Calculated properties

reaction SnOBr(g) + e⁻ → SnO⁺(g) + Br⁻(g) + e⁻ by r2SCAN-D4//ωB97X-D3(BJ) (remark: not checked against measurements) -> thermochemical threshold at 0 K 7.87 eV
SiH adsorbed on Mo/Si-terminated tetragonal MoSi2(110) by RPBE//rev-vdW-DF2 (remark: the same calculation in rev-vdW-DF2 missed its lab check) -> formation energy with SiH4(g) and H2(g) as reference states -0.41 eV
clean copper (100) surface, ordered monolayer of the thiol C11H24S (R-SH → RS* + ½ H2, R = undecyl), 3.94 molecules per nm², 1 per cell by r2SCAN+rVV10 on rev-vdW-DF2 geometries (remark: not checked against measurements; without the metal adatoms that real thiolates bind) -> monolayer formation energy per molecule from the uncoated substrate and the vapor (negative values favorable) -2.59 eV
alpha-quartz SiO2 (space group P3221), F on O's site, net spin 1 μB at charge 0 and 0 μB at charge -1, in a metastable form at charge 0 by HISS (remark: one charge is never the lowest (negative U); it has rearranged away from the named sites; one vibration describes it poorly; such barriers missed their lab check, and real ones can be far lower) -> classical barrier for electron capture at charge state 0 (configuration-coordinate diagram) 0.03 eV, nonradiative electron capture barrier in the Marcus approximation, charge state 0 before capture 0.01 eV, Marcus hole-capture barrier, q = -1 0.42 eV
In-Ga-Zn oxide (amorphous, 1:1:4 metal atomic ratio), O atom (bonded to 3 In and 1 Zn at 1.99 to 2.23 Å), defect-free, quenched sample 1 by r2SCAN meta-GGA (remark: such values missed their lab check; a learned potential made the glass) -> C_Q (e²qQ/h) of ¹⁷O -2.07 MHz, electric-field-gradient (EFG) asymmetry η 0.67
vacancy-compensated Mg-doped ZrO2 (monoclinic, P21/c) with 3.12% Mg on cation sites and 1.56% vacancies on O sites, clamped to the polar phase's (111) plane at 0% biaxial strain, in its own lowest orientation, one quasi-random Zr31MgO63 cell by r2SCAN+rVV10 (remark: not checked against measurements; the monoclinic phase is strongly distorted) -> tr(ε^S)/3 (static, relative) 28.2, out-of-plane static dielectric constant at constant strain, long axis about 55° and twofold axis about 55° off the film normal, the normal lying in its acute angle 24.9, ε_∞ (mean) 4.81, smallest principal value of ε_r^S (static) 17.5, intermediate principal clamped static permittivity ε^S 25.5, ε_max^S (static, largest principal value) 41.7
perovskite SrTiO3 with 1 Zr for Ti in 4 formula units, (001) film at -1% biaxial strain, space group P1 by r2SCAN+rVV10 (remark: not checked against measurements; for one orientation of the dopants) -> energy of the strained cell relative to the stress-free cell 1.4 meV per formula unit, avg. in-plane stress (tensile +, compressive −) -1.0 GPa
gas-phase dissociative electron attachment e⁻ + AlPhCl → AlPh + Cl⁻ by ωB97M-V//ωB97X-D3(BJ) (remark: not checked against measurements) -> thermochemical threshold at 0 K -0.10 eV
loss of neutral Rh(OAc) on electron ionization of gaseous Rh(OAc)2 to leave a rearranged OAc⁺ cation and 2 free electrons by r2SCAN-D4//ωB97X-D3(BJ) (remark: not checked against measurements) -> thermochemical threshold at 0 K 12.03 eV
CoSi2, (221)-oriented surface, fluorite structure, unreconstructed, terrace ending in a whole Si-Co-Si layer, vicinal to (111), third lowest-energy edge termination in PBEsol at midway chemical potentials, whose least coordinated atom is Co with 4 neighbours, with 1 fewer Si atom per period than the crystal and its terraces would have by RPBE on rescaled PBEsol geometries (remark: not checked against measurements) -> surface formation energy (chemical potentials midway between the pure elements' limits) 1.73 J m⁻²
otherwise H-covered Si(001)-2×1 with rebonded SB steps, reaction Ge2H6(g) → GeH3* + GeH3* (dissociative adsorption; GeH3 goes to the Ge atom and GeH3 to the Si atom) at two neighbouring rebonded atoms at a step's foot (bare Si and bare Ge), 4.73 nm² cell by RPBE//r2SCAN+rVV10 (remark: r2SCAN+rVV10 missed its lab check on barriers; other bonds change too; the product isn't quite the equation's) -> energy barrier of the reverse step 1.15 eV
Mg (space group Im-3m), (111) top surface, current along [10-1], single crystal with fully diffuse surfaces by r2SCAN + a Boltzmann size-effect model (remark: the phonons aren't converged; the lattice has imaginary phonons at 295 K in one or more functionals) -> thin-film resistivity at 295 K and 5 nm thickness 14.2 μΩ·cm, thin-film resistivity at 295 K and 10 nm thickness 10.4 μΩ·cm, thin-film resistivity at 295 K and 20 nm thickness 8.22 μΩ·cm
Mo (space group Im-3m, #229), (3 2 -1) surface, unreconstructed, vicinal to (110) by LDA on rescaled PBEsol geometries (remark: not checked against measurements) -> surface formation energy 3.46 J m⁻²
gas-phase reaction SeH(tBu) → Se + isobutane by PBE0-D3(BJ) (remark: not checked against measurements) -> ΔH(298 K) of reaction 168.7 kJ mol⁻¹, entropy change of the reaction at 298 K and 1 bar 119 J/(mol K)
Si-I, Mn substitutional, charge -2, spin 5/2, about Td symmetry, nucleus: Si with 4 Si at 2.34 to 2.36 Å, 5.96 Å from the atom with the most spin, mean of 12 alike by PBEsol on HSE06 geometries (remark: the isotropic part lacks core polarization) -> isotropic hyperfine constant a(²⁹Si) -6.40 MHz, axial component b of the ²⁹Si hyperfine tensor (A∥ = a + 2b) -0.23 MHz
gaseous Al(NCO)2, name: bis(isocyanato)aluminium by ωB97M-V without VV10//ωB97X-D3(BJ) (remark: not checked against measurements) -> static electronic polarizability (α_xx + α_yy + α_zz)/3 11.4 Å³
atomic O adsorbed on chlorinated rutile TiO2(110), with 2.6 terminal Cl and 2.6 bridging Cl per nm², coverage 0.87 per nm² by RPBE-D3//r2SCAN+rVV10 (remark: not checked against measurements; depends on the slab's thickness; a bond of the surface opens) -> E_ads (negative for stable adsorption) -3.12 eV, ΔE_ads relative to ½ O2(g) -0.22 eV
dissociation of adsorbed CH3N(CH3)CHCH(CH3)O into adsorbed CH3CHCHN(CH3)CH3 and O on the Ni/Si-terminated NiSi(111) surface by harmonic transition-state theory on r2SCAN+rVV10//rev-vdW-DF2 (remark: the same calculation in rev-vdW-DF2 missed its lab check on barriers) -> log10 k_fwd (s⁻¹) at 200 °C 2.6, log10 k_fwd (s⁻¹) at 300 °C 4.5, log10 k_fwd (s⁻¹) at 400 °C 5.9, log10 of the reverse rate constant in s⁻¹ at 300 °C, per site at unit coverages -5.9
bimolecular gas-phase exchange MoO2F2 + Si2H6 → MoH(O)2F + SiH3SiH2F by PW6B95-D3(BJ)//ωB97X-D3(BJ) (remark: not checked against measurements) -> activation enthalpy at 298 K relative to the separated reactants on the singlet surface 63.5 kJ mol⁻¹
gas-phase reaction HfEt(NMe2)3 → HfEt(NMe2)2 + NMe2 by CCSD(T)//PBE0-D3(BJ) (remark: not checked against measurements) -> DH_298 (bond dissociation enthalpy) 412.8 kJ mol⁻¹
bond scission of adsorbed CH2C(O)CHC(CH2)O that gives CH2C(O)CHC(CH)O* and H* on rhodium (111) by r2SCAN+rVV10//rev-vdW-DF2 (remark: the same calculation in rev-vdW-DF2 missed its lab check; the slab's lower magnetic state isn't used) -> activation barrier relative to the adsorbed reactant 1.24 eV
m-HfO2, substitutional Sn impurity at the Hf site complexed with the O self-interstitial, charge +1, C1 symmetry by RPBE at r2SCAN's lattice -> bond length r(O–O) in the defect center 1.425 Å
C2H5* dissociation into CH3* and CH2* on the Al/Sc-terminated Al3Sc(111) surface by harmonic transition-state theory on rev-vdW-DF2 (remark: this method missed its lab check on barriers) -> log10 k_fwd (s⁻¹) at 200 °C -5.0, log10 k_fwd (s⁻¹) at 300 °C -1.8, log10 k_fwd (s⁻¹) at 400 °C 0.5, log10 of the reverse rate constant in s⁻¹ at 300 °C, per site at unit coverages -4.9
h-BN, substitutional Pb impurity at the B site by DD-RSH-CAM -> d_min(Pb–N), q = +1 1.99 Å, Δr(Pb) from the lattice site, q = +1 1.14 Å, d_min(Pb–N), q = 0 2.05 Å, Δr(Pb) from the lattice site, q = 0 0.97 Å, d_min(Pb–N), q = -1 2.12 Å, Δr(Pb) from the lattice site, q = -1 0.94 Å
reaction 10/3 IrAl(s) + Ir(Me-amd)(CO)2(g) → 2/3 Al2O3(s) + 2 AlN(s) + 13/3 Ir(s) + 15/4 C(s) + 9/4 CH4(g), Me-amd: N,N'-dimethylacetamidinate by optB88-vdW//rev-vdW-DF2 (remark: this method missed its lab check, putting depositions too far uphill) -> electronic energy of reaction -10.24 eV, reaction free energy ΔG(T = 200 °C, p_i = 1 bar for each gas) -10.21 eV, reaction free energy ΔG(T = 300 °C, p_i = 1 bar for each gas) -10.17 eV, reaction free energy ΔG(T = 400 °C, p_i = 1 bar for each gas) -10.13 eV
gas-phase reaction GaMe2(OiPr) + HF → GaMeF(OiPr) + CH4 by ωB97M-V//PBE0-D3(BJ) -> ΔH(298 K) of reaction -106.0 kJ mol⁻¹, Gibbs free energy change of the reaction at 298 K and 1 bar -101 kJ mol⁻¹, Gibbs free energy change of the reaction at 500 K and 1 bar -98 kJ mol⁻¹, Gibbs free energy change of the reaction at 700 K and 1 bar -94 kJ mol⁻¹
reaction of adsorbed Mo(NH3)F5 to form adsorbed Mo(NH2)(HF)F4 at the molybdenum/nitrogen-terminated (001) face of beta-phase Mo2N by RPBE//rev-vdW-DF2 (remark: a reactant or product has no intact minimum; further bonds break past the saddle) -> activation barrier relative to the adsorbed reactant 0.32 eV
V_OH defect (one H inside an O vacancy) in a-In-Ga-Zn-O with In:Ga:Zn = 1:2:1, charge +1, with H bonded to Zn at 1.66 Å, In at 1.87 Å, and 2.69 Å from the nearest O by r2SCAN meta-GGA (remark: a learned potential made the glass; this method's wavenumbers just missed their lab check) -> wavenumber of the stiffest harmonic H mode 1692 1/cm, Q_B(H) -0.44 e
TiAl (space group P4/mmm), slip by 1/2[10-1] on (111) by PBEsol on r2SCAN geometries (remark: not checked against measurements) -> γ_usf, relaxed parallel as well as perpendicular to the slip plane 742 mJ/m²
gas-phase reaction YCl3(C2H4) → YCl3 + C2H4 by a collision-limit estimate on ωB97M-V//PBE0-D3(BJ) (remark: not checked against measurements) -> upper-bound log10 k(p→∞) at 200 °C, with k in s⁻¹ 8.1, upper-bound log10 k(p→∞) at 300 °C, with k in s⁻¹ 9.6, upper-bound log10 k(p→∞) at 400 °C, with k in s⁻¹ 10.6
amorphous In-Zn oxide (In:Zn = 5:1), In atom (with a share of the trapped electrons; neighbours O at 2.19, 2.20, 2.27, 2.40 and 2.57 Å; nearest metal In at 2.99 Å; 1.76 Å from the defect) at an O vacancy (charge 0; the missing O was bonded to 4 In; nearest metals In at 1.8 Å, In at 2.0 Å, In at 2.8 Å, In at 2.8 Å and In at 3.7 Å) by HSE06 ΔSCF on r2SCAN geometries (remark: not checked against measurements; a learned potential made the glass; the structure isn't a minimum in HSE06; it may ionize in a larger cell; includes a lasting rearrangement of the glass) -> ΔBE(In 3d) relative to the In mean in the defect-free film -0.37 eV
electron-attachment-induced dissociation of gaseous SiI into I⁻ and a neutral silicon atom by PBE0-D3(BJ)//ωB97X-D3(BJ) (remark: not checked against measurements) -> thermochemical threshold at 0 K 0.17 eV